Simulation summary

- gaseous AlF3(CO), name: carbonyltrifluoroaluminium: binary-encounter-Bethe (BEB) theory on Hartree-Fock orbitals with an ωB97M-V threshold (remark: not checked against measurements; its ionization threshold is unsure) σ_ion (total, electron impact, 200 eV) 6.58 Å², σ_ion (total, electron impact, 500 eV) 4.35 Å², σ_ion (total, electron impact, 1000 eV) 2.77 Å²
- Ge–Si bond cleavage in Ge(SiH₃)(OH)₂-SiH₃ (a cluster model of SiGe) by HF in aqueous solution, 1 M etchant, 3 more waters treated explicitly, associative channel: B3LYP-D4/C-PCM (remark: this method missed its lab check; ωB97M-V's barriers for Ge and SiGe are far above those from measured etch rates) free energy difference at 25 °C between the two points that fix the ωB97M-V barrier (upper minus lower) 159.6 kJ/mol
- intact Ga–O bond near the amorphous Al₂O₃/amorphous In₃GaZn₂O₈ interface, 0.4 Å into the amorphous Al2O3 from interface 1, total charge 0, reaction: Ga-O + H2O → Ga-OH + H-O: r2SCAN meta-GGA (remark: one path at one site in one model; may include a change elsewhere in the stack; not checked against measurements) energy of the reaction-path starting point relative to the neutral site and H₂O at infinite separation -0.24 eV, ΔETS vs. neutral site + H₂O(g) 0.68 eV
- transfer of one oxygen atom from CH₃C(O)CHC(CH₂)O* to the surface, leaving CH₃CCHC(CH₂)O*, on Co/Si-terminated CoSi(100) with Si preadsorbed at an areal density of 15.4 nm⁻², supercell area of 1.17 nm²: r2SCAN+rVV10//rev-vdW-DF2 (remark: the same calculation in rev-vdW-DF2 missed its lab check on clean surfaces' barriers; the surface itself rearranges; the layer rearranges into a higher form than its reference, and a lower one may exist; the slab's lower magnetic state isn't used) Ea of the reverse step, with the products adsorbed apart as the reference 1.54 eV, TS energy shift, covered minus clean surface, gas-referenced -1.05 eV